Computed values

crystal; system; theory; remark; result
self-trapped holes (a peroxide at charge +2) in amorphous In-Ga-Zn oxide (In:Ga:Zn = 2:3:1); charge +2, as a peroxide ion, with O bonded to Zn at 1.89 Å, Ga at 1.94 Å, and O bonded to In at 2.07 Å; DFT (r2SCAN); a learned potential made the glass; "O-O bond length 1.491 Å; highest harmonic wavenumber of the defect's atoms, with the host held 874 cm-1; mean Bader charge of that O -0.66 e"
SiO2 on Si0.5Ge0.5(001) coherently strained to Si; Si dangling bond (backed by two Si and one Ge, a centre of the Pb family) near the interface, 0.9 Å into the Si0.5Ge0.5 from interface 1, total charge 0, reaction: Si• + HCl → Si-Cl + H; HISS; "one path at one site in one model; a route with other bond changes is lower; the released atom ends up bonded, not free; not checked against measurements"; forward barrier 0.76 eV